Computed values

compound  space group  theory  result
orthorhombic MgGeN2  Pna21  Boltzmann equation in r²SCAN  share of the lattice thermal conductivity that is tunnelling between modes at 300 K by the Boltzmann equation in r2SCAN 0.40 %; ratio of the best direction's lattice thermal conductivity to the worst's at 300 K by the Boltzmann equation in r2SCAN 1.08; lattice thermal conductivity in its worst direction at 300 K by the Boltzmann equation in r2SCAN 62.53 W/(m K); mean width of the phonons, as a share of their frequency, at 300 K by the Boltzmann equation in r2SCAN 0.41 %; mean lattice thermal conductivity at 300 K by the Boltzmann equation in r2SCAN 65.42 W/(m K); mean lattice thermal conductivity in r2SCAN at 300 K in grains of 20 nm 10.1 W/(m K)
rhombohedral GaAlO3  R32, no. 155  Boltzmann equation in r²SCAN  share of the lattice thermal conductivity that is tunnelling between modes at 300 K by the Boltzmann equation in r2SCAN 3.00 %; ratio of the best direction's lattice thermal conductivity to the worst's at 300 K by the Boltzmann equation in r2SCAN 1.10; lattice thermal conductivity in its worst direction at 300 K by the Boltzmann equation in r2SCAN 14.28 W/(m K); mean width of the phonons, as a share of their frequency, at 300 K by the Boltzmann equation in r2SCAN 1.30 %; mean lattice thermal conductivity in r2SCAN at 300 K 14.8 W/(m K)
rhombohedral Nd2Ga2Se  R-3m, no. 166  Boltzmann equation in r²SCAN  share of the lattice thermal conductivity that is tunnelling between modes at 300 K by the Boltzmann equation in r2SCAN 0.98 %; mean width of the phonons, as a share of their frequency, in r2SCAN at 300 K 0.7 %
B1 MgS  -  Boltzmann equation in r²SCAN+rVV10  share of the lattice thermal conductivity that is tunnelling between modes at 300 K by the Boltzmann equation in r2SCAN 0.98 %; ratio of the best direction's lattice thermal conductivity to the worst's at 300 K by the Boltzmann equation in r2SCAN 1.00; lattice thermal conductivity in its worst direction at 300 K by the Boltzmann equation in r2SCAN 19.05 W/(m K); mean width of the phonons, as a share of their frequency, at 300 K by the Boltzmann equation in r2SCAN 1.21 %; mean lattice thermal conductivity at 300 K by the Boltzmann equation in r2SCAN 19.05 W/(m K)